KAg₂PS₄ (space group I4̄2m, No. 121) | HSE06 hybrid DFT | enthalpy of formation: -0.58 eV/atom
Ba5Nb4O15 (space group P-3m1) | HSE06+D3 | enthalpy of formation: -3.10 eV/atom